At the DFT (r2SCAN) level, a neutral calcium antisite on the indium site (5-fold site) in ordered CaZn2In1.5Ga0.5 (space group P-4m2) (30 atoms per supercell) (remark: doubtful: a reported test of magnetic order or of stability may not show what is said of it) shows a mean outward shift of the defect site's first shell of neighbours of 0.313 Å and a largest shift of a host atom of 1.741 Å.
At the DFT (r2SCAN) level, a neutral gold antisite on the platinum site (site 2 of 3) in Mg2Pt5Au (space group Pbam) (32 atoms per supercell) shows a mean outward shift of the defect site's first shell of neighbours of 0.020 Å and a largest shift of a host atom of 0.035 Å.
According to hybrid DFT (HSE06), a neutral vacancy on the hydrogen sublattice (next to 1 S) in Cs2H2SSe (space group P1) (36 atoms per supercell) has a mean outward shift of the defect site's first shell of neighbours of -0.040 Å and a largest shift of a host atom of 3.033 Å.
At the DFT (r2SCAN) level, a neutral Ga vacancy (site 2 of 3) in In2Ga3AlSb6 (space group Pm) (24-atom cell) shows a mean outward shift of the defect site's first shell of neighbours of -0.183 Å and a largest shift of a host atom of 0.310 Å.
At the DFT (r2SCAN) level, a neutral Au-on-Ga antisite in Ba5Au2Ga (space group I4/mcm) (32-atom cell) shows a mean outward shift of the defect site's first shell of neighbours of 0.022 Å and a largest shift of a host atom of 0.403 Å.
According to DFT (PBEsol), a neutral vacancy on the silver sublattice (site 2 of 5) in PtAg15 (space group P-6m2) (32 atoms per supercell) has a mean outward shift of the defect site's first shell of neighbours of -0.021 Å and a largest shift of a host atom of 0.052 Å.
According to DFT (r2SCAN), a neutral vacancy on the palladium sublattice (site 1 of 4) in LaY2Pd9 (space group P4/mmm) (24 atoms per supercell) has a mean outward shift of the defect site's first shell of neighbours of -0.001 Å and a largest shift of a host atom of 0.034 Å.
At the DFT (r2SCAN) level, a neutral arsenic antisite on the gallium site in CuAu-I-type GaAs0.5Sb0.5 (32 atoms per supercell) shows a mean outward shift of the defect site's first shell of neighbours of 0.113 Å and a largest shift of a host atom of 0.242 Å.